Simulation summary

With r2SCAN+D3(BJ), we obtain for the point defect V<sub>Nb</sub>[0] in monoclinic Nb<sub>2</sub>WS<sub>5</sub>Se in Cm (36-atom cell, μ<sub>i</sub> = μ<sub>i</sub>(pure element)) a formation enthalpy of 6.63 eV. Calculations on the point defect As<sub>Nb</sub>[0] (site 3 of 5) in monoclinic TaNb<sub>7</sub>AsP<sub>7</sub> in P2 (32-atom cell, μ<sub>i</sub> = μ<sub>i</sub>(pure element)) with PET-OMat-S (machine-learned potential) yield a formation enthalpy of 3.60 eV.